Calculated properties

formula & space group & theory & result \\
\hline
hexagonal Ti₂Ni₃Pt₃ & P6₃/mmc & DFT-r2SCAN & calculated band gap Eg 0.00 eV \\
rhombohedral BaTi₄S₈ & R-3m & DFT-PBEsol & density 3.26 g/cm3; DOS(EF) 0.41 per eV per atom \\